Calculated properties

| Formula | Symmetry | Case | Functional | Remark | Result |
|---|---|---|---|---|---|
| Fe2CoPt9 | P4/mmm | - | PBEsol+DMFT | not the ground state | largest lasting moment of a d shell in the paramagnet 2.940 μB; largest instantaneous moment of a d shell 3.079 μB |
| Bi2 Fe1 Gd6 | P-62m, No. 189 | bismuth-site tin (SnBi), 1 out of 6 | PBEsol+DMFT | - | largest lasting moment of a d shell in the paramagnet 0.575 μB; largest instantaneous moment of a d shell 1.968 μB |
| Mn1 N3 Sr1 Zr1 | P21/m, No. 11 | - | PBEsol+DMFT | - | largest lasting moment of a d shell in the paramagnet 1.743 μB; largest instantaneous moment of a d shell 2.486 μB |
| chalcopyrite CuBS2 | - | copper-site titanium (TiCu), with 10% titanium | PBEsol+DMFT | - | largest lasting moment of a d shell in the paramagnet 2.468 μB; largest instantaneous moment of a d shell 2.662 μB |
| O3-NaTiS2 | R-3m | - | PBEsol+DMFT | - | largest lasting moment of a d shell in the paramagnet 0.405 μB; largest instantaneous moment of a d shell 1.540 μB |
| Co2 Mn1 Mo1 | P4/mmm, No. 123 | manganese-site magnesium (MgMn), 1 out of 8 | PBEsol+DMFT | - | largest lasting moment of a d shell in the paramagnet 0.949 μB; largest instantaneous moment of a d shell 2.198 μB |
| Al2 In2 Mo2 Sc1 | Imm2, No. 44 | - | PBEsol+DMFT | - | largest lasting moment of a d shell in the paramagnet 0.141 μB; largest instantaneous moment of a d shell 1.770 μB; mass enhancement of the quasiparticles 1.120 |
| CaCu2O3 | Pmmn | (100) surface, 4.1 Å film | PBEsol+DMFT | - | largest lasting moment of a d shell in the paramagnet 0.835 μB; largest instantaneous moment of a d shell 0.938 μB |
| Al1 Mo1 | Fd-3m, No. 227 | (110) surface plane, 4.4-Å-thick slab | PBEsol+DMFT | - | largest lasting moment of a d shell in the paramagnet 0.240 μB; largest instantaneous moment of a d shell 1.789 μB; mass enhancement of the quasiparticles 1.169 |
| Co4Ni | - | (110) film, about 8 Å thick ({210} on the underlying cubic axes), with Cu for the outermost Co | PBEsol+DMFT | - | largest lasting moment of a d shell in the paramagnet 1.327 μB; largest instantaneous moment of a d shell 1.750 μB; mass enhancement of the quasiparticles 2.799 |
| Hf2FeCu | Fm-3m | - | PBEsol+DMFT | - | largest lasting moment of a d shell in the paramagnet 0.433 μB; largest instantaneous moment of a d shell 1.756 μB |
| Al3 Ti2 Zn1 | Cmmm, No. 65 | - | PBEsol+DMFT | - | largest lasting moment of a d shell in the paramagnet 0.162 μB; largest instantaneous moment of a d shell 1.661 μB; mass enhancement of the quasiparticles 1.165 |
| Zr3TiVAg | I4/mmm | - | PBEsol+DMFT | - | largest lasting moment of a d shell in the paramagnet 1.009 μB; largest instantaneous moment of a d shell 2.171 μB; mass enhancement of the quasiparticles 1.413 |
| Pt2 Ru1 Sc3 | P4/mmm, No. 123 | - | PBEsol+DMFT | - | largest lasting moment of a d shell in the paramagnet 0.018 μB; largest instantaneous moment of a d shell 1.433 μB; mass enhancement of the quasiparticles 1.014 |
| As1 Ca1 H1 Mn1 | P4/nmm, No. 129 | (100) surface plane, 5.7-Å-thick slab | PBEsol+DMFT | - | largest lasting moment of a d shell in the paramagnet 3.261 μB; largest instantaneous moment of a d shell 3.453 μB |
| Co16 Cu1 Ni3 Ti4 | P-43m, No. 215 | - | PBEsol+DMFT | - | largest lasting moment of a d shell in the paramagnet 0.511 μB; largest instantaneous moment of a d shell 1.617 μB; mass enhancement of the quasiparticles 1.898 |
| Br6 Mg2 Ni1 | C2/m, No. 12 | - | PBEsol+DMFT | - | largest lasting moment of a d shell in the paramagnet 1.884 μB; largest instantaneous moment of a d shell 1.916 μB |
| Fe1 Ru2 Ta1 | Fm-3m, No. 225 | (110) surface plane, 4.3-Å-thick slab | PBEsol+DMFT | - | largest lasting moment of a d shell in the paramagnet 2.648 μB; largest instantaneous moment of a d shell 2.858 μB |
| Cr2Fe | Fmmm | - | PBEsol+DMFT | - | largest lasting moment of a d shell in the paramagnet 1.254 μB; largest instantaneous moment of a d shell 2.088 μB; mass enhancement of the quasiparticles 2.595 |
| Ba1 Ca1 Ge4 Rh6 | P6/mmm, No. 191 | - | PBEsol+DMFT | - | largest lasting moment of a d shell in the paramagnet 0.052 μB; largest instantaneous moment of a d shell 1.125 μB; mass enhancement of the quasiparticles 1.079 |
| Ni7 Sc1 | P-6m2, No. 187 | - | PBEsol+DMFT | - | largest lasting moment of a d shell in the paramagnet 0.229 μB; largest instantaneous moment of a d shell 1.039 μB |
| Fe3 O3 S2 Sr2 | Pbam, No. 55 | - | PBEsol+DMFT | - | largest lasting moment of a d shell in the paramagnet 3.800 μB; largest instantaneous moment of a d shell 3.829 μB |
| Heusler HfCo2Sn | Fm-3m, No. 225 | cobalt-site nickel (NiCo), 1 out of 16 | PBEsol+DMFT | - | largest lasting moment of a d shell in the paramagnet 0.541 μB; largest instantaneous moment of a d shell 1.439 μB |
| Ca1 Ni2 P4 | Fddd, No. 70 | - | PBEsol+DMFT | - | largest lasting moment of a d shell in the paramagnet 0.061 μB; largest instantaneous moment of a d shell 0.966 μB; mass enhancement of the quasiparticles 1.160 |